Calculated properties

With rVV10, we obtain for the ZnLi2Si (0001) surface [P63/mmc] (thickness t = 12.2 Å) a surface energy σ of 0.52 J m-2.

With HSE12, we obtain for the TaMoVO6 (101) surface [P-421m] (thickness t = 8.3 Å) (remark: doubtful: it includes the strain energy of another functional's geometry) a surface energy σ of 1.60 J m-2.

With r²SCAN, we obtain for the Sc3Sb2S (11-20) surface [P-3m1] (thickness t = 3.9 Å) a surface energy σ of 0.87 J m-2.

With PET-OMAD-S (machine-learned potential), we obtain for the GaSrSi (11-20) surface [P-6m2] (thickness t = 22.9 Å) a surface energy σ of 0.79 J m-2.